## the gas-phase reaction Zr(CH2Ph)(NMe2)3 → Zr(NMe2)3 + CH2Ph
ωB97M(2)//PBE0-D3(BJ) results
remark: not checked against measurements
bond-breaking enthalpy at 298 K: 284.4 kJ mol⁻¹